DFT (r2SCAN) gives MnFeSn4 (#125) a modulus of rigidity of 49 GPa and a Young's modulus E of 118 GPa.
DFT (r2SCAN) gives MgHfVN3 (#11) a modulus of rigidity of 166 GPa and a Young's modulus E of 398 GPa.